DFT results

Ti₂RuCoSb₂ in R3m, #160 | DFT-r2SCAN | formation energy from the elements -0.6 eV/atom
NbAu₃Ni in C2/c, #15 | PET-OMat-S (machine-learned potential) | formation energy from the elements -0.1 eV/atom
Sr₃PtIn₃Sn₂ in P6̄2m, #189 | mBEEF (remark: doubtful: it includes the strain energy of another functional's geometry) | formation energy from the elements -0.7 eV/atom
Al₄NAs₂Sb in R3m, #160 | MACE-MPA-0 (machine-learned potential) | formation energy from the elements -0.3 eV/atom
SrPd2In in Pmmn | DFT-r2SCAN | formation energy from the elements -0.7 eV/atom
CoPt₅Cu₄ in P4/mmm, #123 | DFT (LDA) (remark: doubtful: it includes the strain energy of another functional's geometry) | formation energy from the elements -0.1 eV/atom
NpAlGa in P3m1, #156 | PET-OMat-S (machine-learned potential) | formation energy from the elements -0.1 eV/atom
TaPt₆Sn in P4/mmm, #123 | LAK (remark: doubtful: it includes the strain energy of another functional's geometry) | formation energy from the elements -0.5 eV/atom